Computed values

Formula  Symmetry  experiment  Method  Remark  Bulk/shear modulus ratio  Longitudinal wave velocity [km/s]  v_t [km/s]  Average sound velocity [km/s]  Debye characteristic temperature [K]  Minimum lattice thermal conductivity [W/(m·K)]
PbZnVO4(OH)  Pnma  -  DFT (r2SCAN)  -  2.29  4.70  2.47  2.76  359  1.0
BaSrRu2Si2  P4mm  -  r²SCAN+rVV10  metallic, and in good metals electrons carry most of the heat  1.18  3.39  2.14  2.35  234  0.48
Zr2PtAu  P2_1/m  -  DFT (r2SCAN)  metallic, and in good metals electrons carry most of the heat  3.28  4.32  2.01  2.27  249  0.63
In2SiSe3  P-1  -  r²SCAN+rVV10  -  1.93  2.53  1.40  1.56  154  0.32
La3Au2Ga4  C2/m  -  DFT (r2SCAN)  metallic, and in good metals electrons carry most of the heat  1.81  3.88  2.19  2.44  253  0.56
Ba3Fe2RhO9  P-3m1  -  r²SCAN+U  -  2.01  5.97  3.27  3.64  460  1.3
Sr3MgZn  Cmcm  -  DFT (r2SCAN)  metallic, and in good metals electrons carry most of the heat  1.53  3.38  2.00  2.21  197  0.37
CoIr5  P-62m  -  DFT (r2SCAN)  metallic, and in good metals electrons carry most of the heat  2.18  5.17  2.76  3.08  383  1.0
CaCoC  P2_1/c  -  DFT (r2SCAN)  metallic, and in good metals electrons carry most of the heat  2.40  6.27  3.24  3.63  445  1.2
Ti2VTe4  Cm  -  DFT (r2SCAN)  -  1.58  3.88  2.27  2.52  256  0.55
fluorite-type MnF2  -  MnF2 (rutile, P42/mnm): longitudinal speed of sound = 5.777 km/s (298 K, isotropic Hill average from single-crystal elastic constants, ultrasonic pulse), transverse speed of sound = 2.764 km/s (293 K, Hill average of single-crystal constants, pulse ultrasonic), Debye temperature = 392.4 K (293 K, from elastic constants, Hill average of single-crystal constants, pulse ultrasonic)  r²SCAN+U  -  3.11  6.10  2.89  3.25  429  1.3
Y2MnIr3P4  P-4m2  -  DFT (r2SCAN)  metallic, and in good metals electrons carry most of the heat  2.96  4.97  2.40  2.70  317  0.85
ZrCoIrAl  F-43m  -  DFT (r2SCAN)  metallic, and in good metals electrons carry most of the heat  2.19  5.46  2.91  3.25  391  1.0
Ba8MgAu4  C2/m  -  DFT (r2SCAN)  metallic, and in good metals electrons carry most of the heat  2.19  2.22  1.18  1.32  111  0.20
SrRhSn5  P4/mmm  -  DFT (r2SCAN)  metallic, and in good metals electrons carry most of the heat  2.04  3.78  2.06  2.30  233  0.51
ScSn  I4_1/amd  -  DFT (r2SCAN)  metallic, and in good metals electrons carry most of the heat  1.49  4.96  2.95  3.26  343  0.75